Calculated properties

With r2SCAN meta-GGA, we obtain for the (10-10) surface of KAlMo2O8 (space group P-3m1) (9.7 Å film) (remark: doubtful: it includes the strain energy of another functional's geometry) a surface energy of 2.14 J/m². Calculations on trigonal AgAl3Cu (space group P3m1, no. 156) with r2SCAN meta-GGA yield a length of lattice vector a of 4.221 Å, a c-axis length of 5.202 Å, a mass density of 5.222 g/cm^3, a nearest-neighbor distance averaged over all atoms of 2.503 Å and a closest atom–atom distance of 2.458 Å.